We ran B2GP-PLYP-D3(BJ)//ωB97X-D3(BJ) on the gas-phase dissociative electron attachment e⁻ + YMe3 → YMe2⁻ + CH3 (remark: not checked against measurements) and found that its thermochemical reaction threshold ΔE(0 K) is 1.80 eV.

When Sb on In's site in bixbyite In2O3 (Ia-3) (S6-symmetric In site, charge +2, no free-carrier scattering) is calculated with HSE06 (partly with r2SCAN force constants) + T-matrix and Boltzmann transport (remark: the same calculation in r2SCAN missed its lab check on dopants that give free carriers; the defect's scattering is probably a little low), the defect concentration n$_{d}$ that lowers κ$_{L}$ by 10% at 300 K is 2.7e+20 cm⁻³.

When the gas-phase reaction Hf(MeCp)2(CH3)2 + B(OH)(OSiH3)2 → Hf(OB(OSiH3)2)(MeCp)2(CH3) + CH4 (second reactant: a molecular model of boron's hydroxyl; surface modeled: silica) is calculated with PW6B95-D3(BJ)//ωB97X-D3(BJ) (remark: not checked against measurements), the enthalpy of reaction at 298 K is -199.9 kJ/mol.

When CH$_{3}$CH$_{2}$CH$_{2}$C/Ir(111) is calculated with r2SCAN+rVV10//rev-vdW-DF2 (remark: the same calculation in rev-vdW-DF2 missed its lab check), the E$_{f}$ (vs. CH$_{4}$(g), H$_{2}$(g)) is 1.95 eV.

When a Ga atom (bonded to 4 O; 2.96 Å from the defect) at interstitial H (charge +1; as a hydroxyl; nearest metals Ga at 2.5 Å, In at 2.7 Å, Ga at 2.8 Å, Zn at 2.8 Å and In at 2.9 Å) in a-InGaZnO (In:Ga:Zn = 2:2:1) is calculated with r2SCAN (remark: such values missed their lab check; a learned potential made the glass), the ⁷¹Ga C_Q is 13.9 MHz and the EFG asymmetry parameter η is 0.21.

We ran RPBE//rev-vdW-DF2 on acac* + H$_{2}$O* → Hacac* + OH* on Mo(110) (Hacac: acetylacetone (enol), acac: acetylacetonate) and found that its E$_{act}$ vs. separately adsorbed reactants is 0.43 eV.

We ran vdW-DF2 on Si$_{2}$H$_{6}$ adsorbate on a clean NiSi(010) substrate, space group Pnma (No. 62, standard setting), b shortest (not dissociated, surface concentration 0.89E14 cm-2) (remark: the thin slab distorts; the surface is metastable, as it has a lower form; at best metastable, as a reacted form is lower in r2SCAN+rVV10) and found that its shortest adsorbate–surface Si–Ni distance is 2.33 Å.

When the gas-phase ion-pair formation e⁻ + Rh(Me-amd) → Rh⁺ + Me-amd⁻ + e⁻ (Me-amd: N,N'-dimethylacetamidinato) is calculated with PBE0-D3(BJ)//ωB97X-D3(BJ) (remark: not checked against measurements; a ground state's spin is unsure; an atom's spin-orbit lowering may be too small), the thermochemical reaction threshold ΔE(0 K) is 8.70 eV.

We ran r2SCAN on a Zn atom (bonded to 4 O at 1.91 to 2.06 Å) in a-InGaZnO (In:Ga:Zn = 1:1:2) (quenched structure 1, no defects) (remark: such values missed their lab check; a learned potential made the glass) and found that its ⁶⁷Zn C_Q is 21.7 MHz and its EFG asymmetry parameter η is 0.74.

When anatase-phase TiO$_{2}$ with 1 Ti replaced by Sb and 1 O replaced by N in a cell of 8 formula units (Cm symmetry, lowest in energy of the configurations tested, zero-stress cell, axes as in ideal anatase (a ≤ b), single domain at constant strain and 0 K) is calculated with r2SCAN+rVV10 with PBEsol's Born charges and ε∞ (remark: this method missed its lab check), the large-signal permittivity along a over ±1 MV/cm is 48.0, the change in a-axis polarization from 0 to 1 MV/cm is 4.16 μC/cm2 and the dielectric energy density under a field of 1 MV/cm applied along a is 2.07 J/cm³.

We ran RPBE//r2SCAN+rVV10 on the etch step *NbF2 + *F → NbF3(g) (the Nb is an adatom, and takes F from the terrace) on Nb(110) with 3.3 F per nm² on its terrace (1.23 nm² cell) (remark: not checked against measurements; the open-shell product is less sure) and found that its ΔE$_{rxn}$ including desorption of the products is 2.86 eV and its ΔE$_{des}$ of the gaseous product is 2.39 eV.

When an extra La atom in amorphous SiOₓ with x = 1.5 (charge +3, Fermi level at mid-gap, mean over cells' lowest sites) is calculated with HSE06 on r2SCAN geometries (remark: not checked against measurements; the glass is a bond-switching model; the glass settled further in some cells), the E$_{sol}$ (ref. free La atom) is -1.80 eV.

We ran r2SCAN+rVV10 on the reaction OH* + BuSH → SBu* + H2O (BuSH = butanethiol) on a-Si$_{2}$N$_{2}$O (NH$_{2}$: 1.7 nm⁻², OH: 3.4 nm⁻², NH: 3.4 nm⁻²) (in-plane cell area 1.18 nm²) (remark: not checked against measurements; its edge-sharing tetrahedra may be unusually reactive; one patch of a glass that a learned potential made; the slab has a lower form) and found that its adsorbed-product state energy with respect to the isolated reactants is -0.36 eV, its energy of the separated products relative to the separated reactants is 0.33 eV and its energy required to desorb the gaseous product is 0.69 eV.

We ran r2SCAN ΔSCF on r2SCAN+rVV10 geometries on a C atom (in a molecule with no bond to the surface; bonded to 3 H and C; one of 2 alike) of intact adsorbed SiMe3(NEt2) on a-SiO$_{2}$ functionalized with OH at 4.1 groups/nm² (surface coverage 0.69 nm⁻²) (remark: its lab check passed, but had no case like this; one small patch, and a learned potential made the glass; the surface is metastable, as it has a lower form; at best metastable, as a reacted form is lower) and found that its C 1s binding energy (referenced to the vacuum level of the adsorbate-free surface, calibrated to one measured line) is 290.72 eV.

When a Ga atom (bonded to 4 O; 3.07 Å from the defect) at an O vacancy (charge +2; the missing O was bonded to 3 Ga; nearest metals Ga at 2.1 Å, Ga at 2.1 Å, Ga at 2.3 Å, Ga at 2.7 Å and Ga at 3.1 Å) in amorphous Ga$_{2}$O$_{3}$ (a-Ga$_{2}$O$_{3}$) is calculated with HSE06 on r2SCAN geometries (remark: such values missed their lab check; a learned potential made the glass), the ⁷¹Ga C_Q is -20.3 MHz.

We ran HSE06 on r2SCAN geometries on a Zn atom (bonded to 4 O at 1.91 to 2.26 Å) in a-InGaZnO (In:Ga:Zn = 1:2:1) (quenched structure 1, no defects) (remark: such values missed their lab check; a learned potential made the glass) and found that its ⁶⁷Zn C_Q is 34.8 MHz.

When an isolated pair of neutral Sb and Ta atoms (lowest electronic state found, head-on collision, by centre-of-mass energy) is calculated with scalar-relativistic PBE0 (remark: not checked against measurements), the r$_{min}$ at 300 eV is 0.989 Å, the r$_{min}$ at 1000 eV is 0.740 Å and the r$_{min}$ at 3000 eV is 0.546 Å.

When the reaction RuO(cod)* → Ru(cod)* + O* on Ru(0001) (cod: 1,5-cyclooctadiene) is calculated with r2SCAN+rVV10//rev-vdW-DF2 (remark: the same calculation in rev-vdW-DF2 missed its lab check), the forward activation barrier from the adsorbed reactant is 0.29 eV.

We ran LDA on Pca2₁ Hf$_{0.5}$Zr$_{0.5}$O$_{2}$ with 3.12% Ge on the cation sites (σ = 0, Zr$_{16}$Hf$_{15}$GeO$_{64}$ SQS (one configuration), monodomain, direction 1 = longest axis, direction 3 = +P defined from the fluorite structure) (remark: not checked against measurements) and found that its piezoelectric stress constant e33 is -1.67 C/m2, its piezoelectric stress constant e31 is -1.45 C/m2, its piezoelectric stress constant e32 is -1.60 C/m2, its piezoelectric stress constant e15 is -0.21 C/m2 and its piezoelectric stress constant e24 is 0.79 C/m2.

When substitutional W on the N site (W_N) in freestanding monolayer h-BN is calculated with r2SCAN+rVV10 + SOC (remark: such values missed their lab check), the charge-state transition level (+1/0) referenced to the VBM is 0.29 eV, the (+1/0) transition level referenced to vacuum is -5.75 eV, the charge-state transition level (0/-1) referenced to the VBM is 3.50 eV and the (0/-1) transition level referenced to vacuum is -2.55 eV.

We ran r2SCAN-D4//ωB97X-D3(BJ) on gaseous HfCl2Br2 (name: dibromodichlorohafnium) (remark: not checked against measurements) and found that its VIE is 10.50 eV, its adiabatic ionisation energy is 10.40 eV, its vertical EA is 0.65 eV, its AEA is 1.20 eV and its first VDE of the corresponding monoanion is 2.25 eV.

When one platinum atom on free-standing graphene with a six-atom hole (one ring) whose 6 rim atoms each carry one hydrogen atom is calculated with r2SCAN+rVV10 (remark: this method missed its lab check), the binding energy at the most stable site, relative to the free atom (positive = bound) is 2.26 eV, the penetration transition-state energy vs. free atom is -1.27 eV, the formation energy at the most stable site, referenced to bulk Pt is 3.85 eV, the saddle-point energy for Pt permeation through the sheet, relative to bulk Pt is 4.84 eV, the energy relative to an adatom on the pristine sheet at its deepest site is -0.51 eV and the energy change from an adatom on the pristine sheet to the transition state for crossing the sheet is 0.48 eV.

When the dissociation of aqueous [NbO(OH)3(H2O)2] into H⁺ and [NbO(OH)4(H2O)]⁻ is calculated with ωB97M-V/C-PCM//B3LYP-D4 with no outer waters and a literature proton hydration energy (remark: the same calculation in ωB97M-V/SMD missed its lab check), the acidity constant pK_a at 25 °C is 6.7.

We ran RPBE//rev-vdW-DF2 on the reaction TiCpCl3(g) + 3 AlH3(N(CH3)3)(g) → TiAl(s) + AlCp(g) + AlCl3(g) + 3 N(CH3)3(g) + 9/2 H2(g) (remark: this method missed its lab check, putting depositions too far uphill) and found that its E$_{elec}$(products) − E$_{elec}$(reactants) is 0.82 eV, its reaction free energy ΔG(T = 200 °C, p$_{i}$ = 1 bar for each gas) is -2.69 eV, its reaction free energy ΔG(T = 300 °C, p$_{i}$ = 1 bar for each gas) is -3.37 eV and its reaction free energy ΔG(T = 400 °C, p$_{i}$ = 1 bar for each gas) is -4.04 eV.

When an isolated pair of neutral Ar and Cd atoms (lowest electronic state found, relative to the separate atoms) is calculated with scalar-relativistic LDA (remark: not checked against measurements), the pair interaction energy at an interatomic distance of 3.5 Å is -0.041 eV.

When SiGe (F-43m) with Tl on 6.25% of the Ge sites (1.5×10²¹ cm⁻³) (ordered alloy, periodic array of neutral dopants, at the undoped r2SCAN lattice, no spin-orbit coupling) is calculated with TASK on r2SCAN geometries (remark: not checked against measurements), the ΔE$_{VBM}$ (doped minus undoped, host cores aligned) is 0.338 eV, the Bloch spectral weight of the VB edge is 85 %, the Tl character of the VBM is 9.6 %, the host-core-aligned shift of the conduction band minimum (CBM) with doping is 0.114 eV, the spectral weight P$_{Km}$(k) of the conduction band edge state is 96 % and the thallium character of the conduction band edge is 3.3 %.

When a T-phase (P4mm) PbTiO$_{3}$ (001) layer between two grounded Cr (001) contacts (thickness 17 cation planes, terminated by PbO, body-centered cubic chromium strained to match the ferroelectric, abrupt junctions, single-domain state) is calculated with PBEsol on r2SCAN+rVV10 geometries (remark: not checked against measurements; carriers spilled into the film in r2SCAN+rVV10, so barriers and fields reflect a pinned band edge, not the interface), the out-of-plane electric field E$_{z}$ inside the film (negative if antiparallel to P) is 0.5 MV/cm.

We ran r2SCAN on a Zn atom (neighbours O at 1.93, 2.03 and 2.06 Å; H at 1.72 Å; nearest metal Ga at 2.78 Å; 1.72 Å from the defect) at an O vacancy holding one H (charge -1; as H on metal; the missing O was bonded to 2 In and 2 Zn; nearest metals Zn at 1.9 Å, In at 2.0 Å, In at 2.5 Å, Zn at 2.8 Å and In at 3.5 Å) in melt-quenched amorphous InGaZnO$_{4}$ (quench rate 270 K/ps) (remark: such values missed their lab check; a learned potential made the glass; metals trap two of the electrons, and in HSE06 such forms are almost never as stable as charge +1; includes a lasting rearrangement of the glass) and found that its ⁶⁷Zn C_Q is -19.6 MHz and its EFG asymmetry parameter η is 0.73.

When Al on Ga's site next to interstitial H in wurtzite GaN (P63mc) (charge +1, Cs symmetry, local vibrational mode: the highest of 6, mainly a stretch of N-H) is calculated with r2SCAN, the deuterium isotopic shift Δν in the harmonic approximation (D substituted for the defect H) is -967.2 cm^-1, the harmonic isotopic frequency ratio ω_H/ω$_{D}$ (D substituted for the H atom of the defect) is 1.375 and the ν$_{harm}$(¹⁵N) − ν$_{harm}$(¹⁴N) for substitution of one N at a distance of 1.01 Å from the defect H is -6.7 cm^-1.

When the polar o-phase of Hf$_{0.5}$Zr$_{0.5}$O$_{2}$ (Pca2₁) ((011) layer biaxially strained by -3%, one Hf$_{16}$Zr$_{16}$O$_{64}$ quasirandom cell, no configurational averaging) is calculated with r2SCAN+rVV10, the volume per cation is 32.46 Å3, the d$_{polar}$, anion average, referenced to fluorite sites is 0.300 Å and the half the trace of the in-plane stress tensor (tensile positive) is -12.2 GPa.

When the NO adlayer on the Mo/Si-terminated (110) surface of tetragonal MoSi$_{2}$ (slab cell with a surface area of 1.25 nm²) is calculated with r2SCAN+rVV10//rev-vdW-DF2 (remark: not checked against measurements; at best metastable in rev-vdW-DF2; lies above a mixture of thinner and denser layers in rev-vdW-DF2), the coverage-averaged adsorption energy at 11.2/nm², per adsorbate, negative when stable is -1.73 eV.

When tetragonal (P42/nmc) HfO2 with In on 3.12% of the cation sites and Nb on 3.12% of the cation sites (stress-free, one quasi-random Hf30InNbO64 cell) is calculated with r2SCAN+rVV10, the In effective coordination number is 6.0, the mean bond length of indium atoms is 2.175 Å, the Hf effective coordination number is 6.6, the mean bond length of hafnium atoms is 2.136 Å, the Nb effective coordination number is 4.3 and the mean bond length of niobium atoms is 1.923 Å.